Simulation summary

Within r²SCAN, YInAl2N4 in Cm is found to have a CBM effective mass of 0.24 m_0.